Calculated properties

Crystal	Space group	Case	Functional	Remark	Result
Sn3Ge2Si7	P3m1, no. 156	-1% biaxial strain in the (11-20) plane	r2SCAN	-	V/N 23.6 Å^3/atom
BeAg2GeTe3S	P1, no. 1	-	LDA	-	reciprocal of the direction-averaged inverse hole effective mass 0.171 m_0
Sn4Cd2S3Te3	P2/m, no. 10	-	B3PW91	doubtful	theoretical direct band gap 0.542 eV
Mn2Zr2CGe2	I4/mmm, no. 139	-	PBEsol	without LO-TO splitting	highest-frequency Γ mode without LO–TO splitting 646 cm-1